According to HSE06, CuCd2As2O8 in P-1 has a cell volume per atom of 13.9 Å3/atom.
According to mBEEF, ZrTi2CuN in P4/mmm, tetragonal has a cell volume per atom of 14.5 Å3/atom.